Computed values

wurtzite AlN (space group P63mc), Ga on Al's site next to O on N's site, charge 0, spin 1/2, about Cs symmetry, nucleus: Al with 4 N at 1.87 to 1.90 Å, 6.27 Å from the atom with the most spin, mean of 2 alike
functional: r2SCAN on HSE06 geometries
remark: this charge is never the stable one; rough, as it's sensitive to the k-mesh; the isotropic part lacks core polarization
²⁷Al Fermi contact coupling A_iso: 8.57 MHz
²⁷Al dipolar hyperfine coupling b (A∥ = a_iso + 2b): -0.13 MHz